According to DFT (LDA), a (11-20)-oriented surface of RbMnVCl<sub>6</sub> (space group P312) (9.5 Å film) has an electronic density of states near the Fermi level (within about 0.2 eV) of 0.480 states/eV per atom, a spin polarisation near the Fermi level of 100 % and a highest spin moment of any atom of 4.341 μ_B.

According to HISS, a (010)-oriented surface of copper indium sulfide (CuInS<sub>2</sub>) (space group Pna2<sub>1</sub>) (11.6 Å film) has an electron affinity (EA) of 4.0 eV. In experiments on CuInS2 (chalcopyrite, I-42d), the electron affinity is 4.04 eV.

According to HISS, MgSc<sub>5</sub>Ni<sub>4</sub> (space group P4/mmm) has an electronic density of states near the Fermi level (within about 0.2 eV) of 0.485 states/eV per atom.

According to SevenNet-l3i5 (machine-learned potential), Sc substituting for Sn in La2Sn2O7 (space group Fd-3m) (1 in 8) has a substitutional energy of -3.3 eV.

At the DFT (r2SCAN) level, ErAu2In (space group Fm-3m) shows a magnetic moment of 0.7 μ_B/atom.

At the DFT (r2SCAN) level, a tin atom occupying an indium lattice site in Sr<sub>6</sub>In<sub>2</sub>NF (space group Fm-3m) (1 in 8) shows a substitutional energy of -1.1 eV.

According to vdW-DF-cx, a molybdenum atom occupying a zirconium lattice site (site 3 of 3) in HfZr<sub>3</sub>C<sub>2</sub>N<sub>2</sub> (space group Pmm2) (1 in 12) (remark: doubtful: it includes the strain energy of another functional's geometry) has a substitutional energy of 2.5 eV.

At the r2SCAN+rVV10 level, Cu<sub>5</sub>Al<sub>11</sub> (space group P4mm) shows an electronic density of states near the Fermi level (within about 0.4 eV) of 0.327 states/eV per atom.

According to HISS, Fe<sub>3</sub>Pt<sub>2</sub>Ni<sub>5</sub> (space group P4/mmm) has an electronic density of states near the Fermi level (within about 0.4 eV) of 0.344 states/eV per atom, a spin polarisation near the Fermi level of -36.88 % and a highest spin moment of any atom of 3.441 μ_B.

At the DFT (r2SCAN) level, a (100)-oriented surface of GdCoSi<sub>3</sub> (space group I4mm) (8.1 Å film) shows a surface energy γ of 1.4 J/m².

According to GAM, Sr<sub>2</sub>RuGa<sub>6</sub> (space group P-3) has an electronic density of states near the Fermi level (within about 0.4 eV) of 0.464 states/eV per atom.

According to DFT-PBEsol, a gallium atom occupying a zinc lattice site in zinc telluride (ZnTe) (space group P6<sub>4</sub>22) (1 in 12) (remark: doubtful) has a net magnetic moment of the simulation cell (spin only) of 0.211 μ_B and a highest spin moment of any atom of 0.038 μ_B.

According to hybrid DFT (HSE06), a neutral vacancy on the tin sublattice (site 2 of 3) in Sn<sub>3</sub>Ge<sub>7</sub>Si<sub>2</sub> (space group Cm) (36-atom cell) has an electronic density of states near the Fermi level (within about 0.4 eV) of 0.153 states/eV per atom.

At the DFT (r2SCAN) level, a (0001) film of Rh2Co (about 13 Å thick ({111} on the underlying cubic axes)) (remark: doubtful) shows a work function of 5.2 eV.

At the r2SCAN+SOC level, a (100)-oriented surface of Cu<sub>3</sub>In (space group I4/mmm) (3.8 Å film) shows a work function of 4.3 eV.

At the hybrid DFT (HSE06) level, a (010)-oriented surface of PdNiSn<sub>4</sub> (space group P2<sub>1</sub>/c) (7.0 Å film) shows a computed band gap of 0.0 eV.